Crystal  System  Functional  Remark  Result
HfSiO₄ in the amorphous state  reaction Si-O + H2O → Si-OH + H-O of one molecule with one Si-O bond, at one 1.59 Å bond picked for a low transition state, with the attacked Si bonded to 4 O, and the leaving O to 1 Si and 1 Hf at an angle of 117° to the bond  rev-vdW-DF2 on r2SCAN+rVV10 geometries  barely checked against measurements; a learned potential made the glass; other bonds change too; probably about 0.2 eV too low, to judge by coupled cluster on molecules; the search is unsure in glasses with a metal; includes the molecule's move from another atom, where it may react more easily; the attacked bond doesn't fully break  reaction barrier measured from the molecule's most stable state beside the bond 1.37 eV
amorphous Al₂O₃ with 7.2 OH/nm²  reaction OH* + PhCOOH → C7H5O2* + H2O (PhCOOH = benzoic acid), 1.11 nm² cell, gas at 10 Pa  transition-state theory on optB88-vdW//r2SCAN+rVV10  r2SCAN+rVV10 missed its lab check on sticking probabilities; a lower path may exist; an unconfirmed saddle; includes a surface proton's move; one patch of a glass that a learned potential made; other bonds change too; the slab has a lower form; with estimated vibrations  log10(r_net / s⁻¹) per site at 150 °C, competing reactions neglected 4.4; log10(r_net / s⁻¹) per site at 250 °C, competing reactions neglected 4.3; log10(r_net / s⁻¹) per site at 350 °C, competing reactions neglected 4.3; log10(r_net / s⁻¹) per site at 450 °C, competing reactions neglected 4.2